Simulation summary

When a surface O atom (bonded to Si, and to Hf of the adsorbate; 0.4 Å below the adsorbate-free surface's top heavy atom) beside the adsorbed product of the step O-H* + HfCp(NMe2)3 → O-Hf(NMe2)3* + CpH on low-cristobalite SiO$_2$ (101) facet terminated by single silanols at 4.9/nm² (coverage = 0.61/nm2) is calculated with PBEsol ΔSCF on r²SCAN+rVV10 geometries (remark: its lab check passed, but had no case like this; the product may have lower forms), the core-level O 1s binding energy (from the vacuum level of the adsorbate-free surface, calibrated to one measured line) is 536.41 eV and the core-level O 1s binding-energy shift (relative to the substrate's own line) is -1.53 eV.